With PET-MAD-S 1.6 (machine-learned potential), we obtain for AgZn4 (C2/m) a polycrystalline shear modulus in the Voigt-Reuss-Hill approximation of 14.68 GPa, a Hill-averaged Young's modulus of 41.62 GPa, a Voigt-Reuss-Hill Poisson ratio ν_VRH of 0.417, a polycrystalline longitudinal sound velocity of 3.535 km/s, a S-wave velocity of the polycrystalline material of 1.332 km/s and a Debye temperature (elastic) of 183.2 K.
Calculations on BaGa₄Pt₂Rh (R3̄m) with MACE-MPA-0 (machine-learned potential) yield a polycrystalline shear modulus in the Voigt-Reuss-Hill approximation of 33.69 GPa, a Hill-averaged Young's modulus of 88.53 GPa, a stiffness matrix element C11 of 151.5 GPa, a stiffness matrix element C12 of 77.78 GPa, a stiffness matrix element C13 of 51.21 GPa and a stiffness matrix element C33 of 89.33 GPa.
Calculations on SrAlGaS4 (I222) with PET-OMat-S (machine-learned potential) yield a polycrystalline shear modulus in the Voigt-Reuss-Hill approximation of 20.88 GPa, a Hill-averaged Young's modulus of 52.42 GPa, a maximum zone-centre phonon frequency ω_max of the modelled cell of 456.1 cm^-1, a ΔH_mix relative to SrAl₂S₄ (I422) and SrGa₂S₄ (I422) of 0.553 meV per atom, a Voigt-Reuss-Hill Poisson ratio ν_VRH of 0.255 and a polycrystalline longitudinal sound velocity of 4.548 km/s.
Calculations on Cs₂PbSn₂Te₄ (C2/m) with PET-MAD-S 1.6 (machine-learned potential) yield a polycrystalline shear modulus in the Voigt-Reuss-Hill approximation of 9.62 GPa, a Hill-averaged Young's modulus of 24.41 GPa, a Voigt-Reuss-Hill Poisson ratio ν_VRH of 0.268, a polycrystalline longitudinal sound velocity of 2.340 km/s, a S-wave velocity of the polycrystalline material of 1.317 km/s and a Debye temperature (elastic) of 126.9 K.
Calculations on Cu₈Nb₃V (C2/m) with PET-OMat-S (machine-learned potential) yield a polycrystalline shear modulus in the Voigt-Reuss-Hill approximation of 38.20 GPa, a Hill-averaged Young's modulus of 105.9 GPa, a maximum zone-centre phonon frequency ω_max of the modelled cell of 242.7 cm^-1, a ΔH_mix relative to NbCu₂ (Immm) and VCu₂ (Immm) of -0.693 meV per atom, a Voigt-Reuss-Hill Poisson ratio ν_VRH of 0.386 and a polycrystalline longitudinal sound velocity of 4.914 km/s.
Calculations on LaNiSiSn (Cmcm) with MACE-MPA-0 (machine-learned potential) yield a polycrystalline shear modulus in the Voigt-Reuss-Hill approximation of 36.47 GPa, a Hill-averaged Young's modulus of 95.02 GPa, a Voigt-Reuss-Hill Poisson ratio ν_VRH of 0.302, a polycrystalline longitudinal sound velocity of 4.374 km/s, a S-wave velocity of the polycrystalline material of 2.328 km/s and a Debye temperature (elastic) of 279.6 K.
With SevenNet-l3i5 (machine-learned potential), we obtain for CuNi₄Ti (R3m) a polycrystalline shear modulus in the Voigt-Reuss-Hill approximation of 75.37 GPa, a Hill-averaged Young's modulus of 202.9 GPa, a maximum zone-centre phonon frequency ω_max of the modelled cell of 426.0 cm^-1, a ΔH_mix relative to TiCu₅ (F4̄3m) and TiNi₅ (F4̄3m) of 12.93 meV per atom, a Voigt-Reuss-Hill Poisson ratio ν_VRH of 0.346 and a polycrystalline longitudinal sound velocity of 6.335 km/s.
With MACE-MPA-0 (machine-learned potential), we obtain for ordered Rb₀.₅Na₀.₅PbAs (P3m1) a polycrystalline shear modulus in the Voigt-Reuss-Hill approximation of 9.94 GPa, a Hill-averaged Young's modulus of 25.86 GPa, a stiffness matrix element C11 of 35.72 GPa, a stiffness matrix element C12 of 14.35 GPa, a stiffness matrix element C13 of 16.09 GPa and a stiffness matrix element C33 of 31.23 GPa.
Calculations on Cd4Hg2SeSTe4 (C222) with PET-OMat-S (machine-learned potential) yield a polycrystalline shear modulus in the Voigt-Reuss-Hill approximation of 13.90 GPa, a Hill-averaged Young's modulus of 37.11 GPa, a maximum zone-centre phonon frequency ω_max of the modelled cell of 220.4 cm^-1, a ΔH_mix relative to Cd₂HgSTe₂ (I4̄m2) and Cd₂HgSeTe₂ (I4̄m2) of -0.226 meV per atom, a Voigt-Reuss-Hill Poisson ratio ν_VRH of 0.335 and a polycrystalline longitudinal sound velocity of 3.040 km/s.
Calculations on Al₅RhRu₄ (P4/m) with SevenNet-l3i5 (machine-learned potential) yield a polycrystalline shear modulus in the Voigt-Reuss-Hill approximation of 70.88 GPa, a Hill-averaged Young's modulus of 191.0 GPa, a stiffness matrix element C11 of 311.0 GPa, a stiffness matrix element C12 of 165.7 GPa, a stiffness matrix element C13 of 148.4 GPa and a stiffness matrix element C33 of 327.8 GPa.
Calculations on ordered MgTe₀.₅S₀.₅ (Cmmm) with r2SCAN yield a polycrystalline shear modulus in the Voigt-Reuss-Hill approximation of 13.26 GPa, a Hill-averaged Young's modulus of 36.05 GPa, a Voigt-Reuss-Hill Poisson ratio ν_VRH of 0.360 and a polycrystalline longitudinal sound velocity of 4.490 km/s.
With Stillinger-Weber (force field), we obtain for ordered Cd₀.₄Zn₀.₆Te₀.₃S₀.₁Se₀.₆ (Pm) a polycrystalline shear modulus in the Voigt-Reuss-Hill approximation of 28.79 GPa, a Hill-averaged Young's modulus of 75.10 GPa, a maximum zone-centre phonon frequency ω_max of the modelled cell of 406.8 cm^-1, a ΔH_mix relative to Cd₂Zn₃S₂Se₃ (R3m) and Cd₂Zn₃Te₂Se₃ (R3m) of 11.62 meV per atom, a Voigt-Reuss-Hill Poisson ratio ν_VRH of 0.305 and a polycrystalline longitudinal sound velocity of 4.301 km/s.